* CaInAl (space group Pnma): DFT (r2SCAN) interband ε2 (3 eV) 16, interband ε2 (5 eV) 4.3
* tetragonal GeMg2SnSr (space group I4mm): DFT (r2SCAN) interband ε2 (3 eV) 14, interband ε2 (5 eV) 5.5
* Zr3Al (space group I4/mmm): DFT (r2SCAN) interband ε2 (0.5 eV) 76, interband ε2 (0.75 eV) 60, interband ε2 (1 eV) 46, interband ε2 (1.25 eV) 34, interband ε2 (1.5 eV) 29, interband ε2 (2 eV) 21
* HfAgAu6 (space group C2/m): DFT (r2SCAN) interband ε2 (3 eV) 15, interband ε2 (5 eV) 7.1
* cubic BiLa3 (space group Pm-3m): r²SCAN+rVV10 interband ε2 (3 eV) 10, interband ε2 (5 eV) 8.1
* orthorhombic Al2CuNi3 (space group Cmmm): DFT (r2SCAN) interband ε2 (3 eV) 10, interband ε2 (5 eV) 11
* cubic AlFeMnNi (space group F-43m): DFT (r2SCAN) interband ε2 (0.5 eV) 80, interband ε2 (0.75 eV) 38, interband ε2 (1 eV) 19, interband ε2 (1.25 eV) 19, interband ε2 (1.5 eV) 25, interband ε2 (2 eV) 23
* CaIn2Bi (space group I-4m2): r²SCAN+rVV10 interband ε2 (0.5 eV) 128, interband ε2 (0.75 eV) 77, interband ε2 (1 eV) 55, interband ε2 (1.25 eV) 42, interband ε2 (1.5 eV) 35, interband ε2 (2 eV) 21
* orthorhombic AlPtSc (space group Pnma): DFT (r2SCAN) interband ε2 (3 eV) 11, interband ε2 (5 eV) 8.3
* monoclinic P4ScY2Zr (space group P2/m): DFT (r2SCAN) interband ε2 (3 eV) 11, interband ε2 (5 eV) 9.4
* CaLa2O2 (space group I4/mmm): r²SCAN+rVV10 interband ε2 (0.5 eV) 17, interband ε2 (0.75 eV) 19, interband ε2 (1 eV) 10, interband ε2 (1.25 eV) 7.4, interband ε2 (1.5 eV) 4.7, interband ε2 (2 eV) 3.1
* monoclinic AuPdTe4 (space group C2/m): r²SCAN+rVV10 interband ε2 (0.5 eV) 102, interband ε2 (0.75 eV) 99, interband ε2 (1 eV) 65, interband ε2 (1.25 eV) 45, interband ε2 (1.5 eV) 35, interband ε2 (2 eV) 17
* tetragonal Ga4PtRh3Sr2 (space group P-4m2): DFT (r2SCAN) interband ε2 (3 eV) 9.5, interband ε2 (5 eV) 3.6
* hexagonal CuSbYb (space group P63/mmc): DFT (r2SCAN) interband ε2 (3 eV) 12, interband ε2 (5 eV) 7.9
* orthorhombic CHf2 (space group Pnma): DFT (r2SCAN) interband ε2 (0.5 eV) 39, interband ε2 (0.75 eV) 39, interband ε2 (1 eV) 24, interband ε2 (1.25 eV) 19, interband ε2 (1.5 eV) 16, interband ε2 (2 eV) 11
* orthorhombic Pd4Sr2Zn5 (space group Fmmm): DFT (r2SCAN) interband ε2 (0.5 eV) 65, interband ε2 (0.75 eV) 40, interband ε2 (1 eV) 48, interband ε2 (1.25 eV) 31, interband ε2 (1.5 eV) 24, interband ε2 (2 eV) 11
* La8NiAg2 (space group C2/m): DFT (r2SCAN) interband ε2 (0.5 eV) 99, interband ε2 (0.75 eV) 70, interband ε2 (1 eV) 53, interband ε2 (1.25 eV) 40, interband ε2 (1.5 eV) 35, interband ε2 (2 eV) 22
* monoclinic Ag8ScZn2 (space group C2/m): DFT (r2SCAN) interband ε2 (3 eV) 7.4, interband ε2 (5 eV) 4.8
* tetragonal AgAu4La2Zn3 (space group P-4m2): DFT (r2SCAN) interband ε2 (0.5 eV) 101, interband ε2 (0.75 eV) 63, interband ε2 (1 eV) 40, interband ε2 (1.25 eV) 25, interband ε2 (1.5 eV) 16, interband ε2 (2 eV) 11
* cubic AlNiSn (space group F-43m): DFT (r2SCAN) interband ε2 (3 eV) 20, interband ε2 (5 eV) 9.6
* Sc3Ni (space group Immm): DFT (r2SCAN) interband ε2 (3 eV) 11, interband ε2 (5 eV) 5.5
* tetragonal FeNi9Si2 (space group P4/mmm): DFT (r2SCAN) interband ε2 (3 eV) 11, interband ε2 (5 eV) 6.4
* orthorhombic CuInNi2 (space group Pmmn): DFT (r2SCAN) interband ε2 (0.5 eV) 31, interband ε2 (0.75 eV) 29, interband ε2 (1 eV) 23, interband ε2 (1.25 eV) 20, interband ε2 (1.5 eV) 19, interband ε2 (2 eV) 16
* monoclinic Al2Au3Zn2 (space group C2/m): DFT (r2SCAN) interband ε2 (3 eV) 12, interband ε2 (5 eV) 4.3